Simulation summary

| crystal | space group | method | ΔH_f [eV atom⁻¹] | measured |
|---|---|---|---|---|
| AgBaCdF3S3Sr2 | P-4m2, no. 115 | DFT (r2SCAN) | -2.55 | - |
| ClGaS2Zn | P-3m1, no. 164 | r2SCAN+rVV10 | -0.88 | - |
| La2Sc2Si2B | I4/mmm | DFT (r2SCAN) | -0.62 | - |
| TaW | Cmmm, no. 65 | DFT (r2SCAN) | -0.06 | - |
| MoN3TiV | R3, no. 146 | DFT-PBEsol | -1.30 | - |
| Au3Ti4W8 | I4/mmm, no. 139 | DFT-PBEsol | -0.21 | - |
| BaO5Sn2 | P-1, no. 2 | hybrid DFT (HSE06) | -2.02 | - |
| dinickel phosphide | P-62m, no. 189 | DFT (r2SCAN) | -0.49 | formation enthalpy -184.9 kJ/mol (hexagonal, 298 K) |
| Al2SrTe4 | I422, no. 97 | r2SCAN+rVV10 | -0.99 | - |
| Mo2O4Zn | Pmma, no. 51 | r2SCAN+U | -1.74 | - |
| Ag5InTe4 | P-42m, no. 111 | r2SCAN+rVV10 | -0.08 | - |
| B8CuF32GdMg2 | P-1, no. 2 | r2SCAN+rVV10 | -3.20 | - |
| Ac2N3Sc | C2/c, no. 15 | DFT (r2SCAN) | -1.50 | - |
| BaNi2(AsO4)2 | R-3 | DFT (r2SCAN) | -1.75 | - |
| P4Si2W | P63/mmc, no. 194 | DFT (r2SCAN) | -0.30 | - |
| CrGa3O6 | Amm2, no. 38 | r2SCAN+U | -2.21 | - |
| S3Sb16Se21 | P-1, no. 2 | r2SCAN+rVV10 | -0.29 | - |
| Y2MgGeO6 | R3 | DFT (r2SCAN) | -3.09 | - |
| Mn2ScW | Fm-3m, no. 225 | DFT-PBEsol | 0.03 | - |
| Ir2O6Pb | P-31m, no. 162 | DFT (r2SCAN) | -0.92 | - |
| Be13C5N2 | I-4m2, no. 119 | DFT (r2SCAN) | -0.47 | - |
| Bi6C14CsK | P6, no. 168 | r2SCAN+rVV10 | -0.04 | - |
| Pd9Zn9Si2 | P4/mmm | DFT (r2SCAN) | -0.47 | - |
| LiSrCu7Mn3Ge4Se16 | P1 | DFT (r2SCAN) | -0.56 | - |